First-principles data

LAK on r2SCAN geometries gives α-Ga2O3 (R-3c) with Mo on 3.12% of the Ga sites (1.3×10²¹ cm⁻³) (periodic array of neutral dopants, at the undoped r2SCAN lattice, no spin-orbit coupling) (remark: not checked against measurements) a computed mean in-gap impurity-band position ⟨E$_{IB}$⟩ − E$_{VBM}$ (majority spin) of 2.71 eV, a computed lowest energy of the dopant-induced majority-spin band in the gap, referenced to the top of the valence band of 2.66 eV, a computed top of the spin-up (majority) in-gap impurity band, referenced to the valence band top of 2.80 eV, an occupancy of the majority-spin in-gap impurity band of 100 %, a fraction of the majority-spin in-gap impurity band localized on Mo of 79 % and a degree of localisation of the majority-spin in-gap impurity band on the atoms neighbouring Mo of 13 %. RPBE//rev-vdW-DF2 predicts that SiH3SiHSiH2 adsorbed on Co/Si-terminated CoSi2(110) (remark: the same calculation in rev-vdW-DF2 missed its lab check; some starts fell apart, so it may be short-lived) has a formation energy (reference species: SiH$_{4}$(g), H$_{2}$(g)) of -0.74 eV.